DFT results

monoclinic SrZrP₂O₈ (space group No. 12) / MACE-MPA-0 (machine-learned potential) / mean atomic volume 14.7 Å³/atom
tetragonal MgSc₃Cu₂ (space group No. 123) / HSE06 hybrid DFT / mean atomic volume 19.5 Å³/atom